First-principles data

r²SCAN+rVV10 predicts that KGe3As3 (Pnma) (T/K = 300) has a frequency below which heat is carried in 100 nm grains (50%) of 55 cm-1 and a frequency below which heat is carried in 100 nm grains (90%) of 119 cm-1. r²SCAN+U gives BaLa4Cu4FeO13 (P4/m) (T/K = 300) a frequency below which heat is carried in 100 nm grains (50%) of 69 cm-1 and a frequency below which heat is carried in 100 nm grains (90%) of 394 cm-1. r²SCAN gives α-potassium holmium tungstate (T/K = 600) a frequency below which heat is carried in 100 nm grains (50%) of 64 cm-1 and a frequency below which heat is carried in 100 nm grains (90%) of 629 cm-1. r²SCAN+rVV10 predicts that MnAl2Te4 (I-42m) (T/K = 300) has a frequency below which heat is carried in 100 nm grains (50%) of 49 cm-1 and a frequency below which heat is carried in 100 nm grains (90%) of 107 cm-1. r²SCAN+rVV10 predicts that BaSr2CaTe4 (P2/m) (at 600 K) has a frequency below which heat is carried in 100 nm grains (50%) of 50 cm-1 and a frequency below which heat is carried in 100 nm grains (90%) of 90 cm-1. r²SCAN predicts that Sr2CuO2Br (R-3m) (T/K = 300) has a frequency below which heat is carried in 100 nm grains (50%) of 68 cm-1 and a frequency below which heat is carried in 100 nm grains (90%) of 141 cm-1. r²SCAN gives CaIn2TiO6 (R3) (T/K = 600) a frequency below which heat is carried in 100 nm grains (50%) of 69 cm-1 and a frequency below which heat is carried in 100 nm grains (90%) of 204 cm-1. r²SCAN predicts that Ba2CaSi4B2O14 (I-42m) (at 300 K) has a frequency below which heat is carried in 100 nm grains (50%) of 74 cm-1 and a frequency below which heat is carried in 100 nm grains (90%) of 456 cm-1. r²SCAN predicts that Cd4OS3 (Pmn21) (T/K = 300) has a frequency below which heat is carried in 100 nm grains (50%) of 50 cm-1 and a frequency below which heat is carried in 100 nm grains (90%) of 111 cm-1. r²SCAN predicts that PtAs2 (Pa-3) (at 600 K) has a frequency below which heat is carried in 100 nm grains (50%) of 82 cm-1 and a frequency below which heat is carried in 100 nm grains (90%) of 155 cm-1. r²SCAN+rVV10 gives RbEuSiS4 (P212121) (T/K = 600) a frequency below which heat is carried in 100 nm grains (50%) of 31 cm-1 and a frequency below which heat is carried in 100 nm grains (90%) of 66 cm-1. r²SCAN+U gives Ni2VO3(PO4) (Cm) (T/K = 600) a frequency below which heat is carried in 100 nm grains (50%) of 79 cm-1 and a frequency below which heat is carried in 100 nm grains (90%) of 322 cm-1. r²SCAN predicts that NaGe3P3 (Pmc21) (T/K = 300) has a frequency below which heat is carried in 100 nm grains (50%) of 70 cm-1 and a frequency below which heat is carried in 100 nm grains (90%) of 146 cm-1. r²SCAN+rVV10 predicts that Ba2PtSe (R-3m) (T/K = 300) has a frequency below which heat is carried in 100 nm grains (50%) of 44 cm-1 and a frequency below which heat is carried in 100 nm grains (90%) of 93 cm-1. r²SCAN+rVV10 predicts that Mg2Ga2S5 (P-3m1) (at 600 K) has a frequency below which heat is carried in 100 nm grains (50%) of 92 cm-1 and a frequency below which heat is carried in 100 nm grains (90%) of 162 cm-1. r²SCAN+U+rVV10 predicts that MnCr2O8 (P-3) (T/K = 600) has a frequency below which heat is carried in 100 nm grains (50%) of 72 cm-1 and a frequency below which heat is carried in 100 nm grains (90%) of 318 cm-1.